{"compound": "Li2Se4SnSr", "space_group": "I-42m", "system": "(100) slab, 10.5 Å film", "method": "r2SCAN+SOC", "electron affinity [eV]": 4.1}
{"compound": "C5Hf3NbV", "system": "film with its surfaces parallel to the (010) planes, about 9 Å thick (on the ordered crystal's own axes)", "method": "WC", "calculated band gap [eV]": 0.0}
{"compound": "Cu2Ge2Pr", "space_group": "I4/mmm", "system": "(100) slab, 4.1 Å film", "method": "PBEsol", "net magnetic moment [μB per atom]": 0.4}
{"compound": "BaSn2F5I", "space_group": "Pmma", "system": "neutral Ba vacancy, 36-atom cell", "method": "DD-RSH-CAM", "remark": "doubtful: a hybrid seldom loses a moment, so this one has probably kept a false state from its start", "net spin moment of the cell [μB]": 0.000, "largest spin moment on one atom [μB]": 0.000}
{"compound": "Co2Ge2Nb", "space_group": "I4/mmm", "method": "SCAN", "density of states within about 0.4 eV of the Fermi level [states/eV per atom]": 0.585}
{"compound": "CdCsF5K2", "space_group": "Immm", "system": "neutral K_Cs center, 36-atom cell", "method": "r2SCAN", "calculated widest gap near the Fermi level [eV]": 5.041, "calculated gap between filled and empty levels [eV]": 5.041}
{"compound": "SrAl2Te4", "space_group": "P4/nbm", "method": "PET-OMat-S (machine-learned potential)", "elastic constant C44 [GPa]": 15.20, "Poisson's ratio (Hill average)": 0.246, "longitudinal speed of sound in a polycrystal [km/s]": 2.989, "transverse speed of sound in a polycrystal [km/s]": 1.735, "elastic Debye temperature [K]": 176.6}
{"compound": "C2SiTi2W", "space_group": "P3m1", "system": "neutral H_i center, 48-atom cell, from the pure elements", "method": "PET-OMAD-S (machine-learned potential)", "formation energy [eV]": 0.2}
{"compound": "AuN2SiTi4", "space_group": "P-6m2", "system": "neutral Si_Au center, 32-atom cell", "method": "SOGGA", "density of states within about 0.4 eV of the Fermi level [states/eV per atom]": 0.537}
{"compound": "zircon-type LuVO4", "space_group": "I41/amd", "system": "P substituting for O, 12.5% P", "method": "r2SCAN", "net spin moment of the cell [μB]": 1, "largest spin moment on one atom [μB]": 0.391}
{"compound": "ordered PdSe0.5S1.5", "space_group": "Pc", "system": "2D sheet, 3 layers", "method": "rVV10", "cleavage energy [J/m²]": 0.5}
{"compound": "TlFeS2", "space_group": "C2/m", "system": "(100) surface, 15.1 Å film", "method": "HSE06", "remark": "not the ground state; doubtful", "work function [eV]": 4.0}
{"compound": "CdHgMg2Te4", "space_group": "Amm2", "system": "neutral V_Mg center, 32-atom cell", "method": "r2SCAN", "remark": "doubtful: the moment doesn't fit the electron count, so bands are partly filled on this k-mesh", "calculated widest gap near the Fermi level [eV]": 1.040, "calculated gap between filled and empty levels [eV]": 0.000}
{"compound": "Pt2Sc3Sn3", "space_group": "P-62m", "system": "(10-10) slab, 12.8 Å film", "method": "r2SCAN", "surface energy [J/m²]": 1.4}
{"compound": "AsAuLa", "space_group": "P6_3/mmc", "method": "r2SCAN", "volume [Å³ per atom]": 24}
{"compound": "Ag3As2Ca3P", "space_group": "P-62m", "method": "r2SCAN", "calculated band gap [eV]": 0.0}
{"compound": "CS5Y5", "space_group": "C2/m", "system": "(010) slab, 8.1 Å film", "method": "HSE06", "calculated band gap [eV]": 0.0}
{"compound": "AgAlTe2", "space_group": "I-42d", "system": "beryllium dopant on a silver site, 1 out of 10", "method": "HSE06", "remark": "doubtful: it includes the strain energy of another functional's geometry", "substitution energy [eV]": 1.8}
{"compound": "F6PdSr", "space_group": "R-3m", "system": "(11-20) slab, 10.9 Å film", "method": "HSE06", "calculated band gap [eV]": 4.0}
{"compound": "Ag4Sc5Zn", "space_group": "P4/mmm", "method": "SOGGA", "calculated band gap [eV]": 0.0}
{"compound": "N8Sc5Ti3", "space_group": "R-3m", "system": "neutral Ti_Sc center (site 3 of 3), 32-atom cell", "method": "r2SCAN", "density of states within about 0.4 eV of the Fermi level [states/eV per atom]": 0.279}
{"compound": "Sr2SnSe4", "space_group": "Ama2", "system": "Bi substituting for Se (4-fold site), 1 in 16", "method": "TASK", "net spin moment of the cell [μB]": 1, "largest spin moment on one atom [μB]": 0.385}
{"compound": "Ba2CoN2", "space_group": "I4/mmm", "system": "(001) slab, 19.0 Å film", "method": "HSE06", "remark": "doubtful: it includes the strain energy of another functional's geometry", "surface energy [J/m²]": 0.1}
{"compound": "As4Ga2In3P", "space_group": "Cm", "system": "(010) slab, 4.2 Å film", "method": "LDA", "calculated band gap [eV]": 1.7}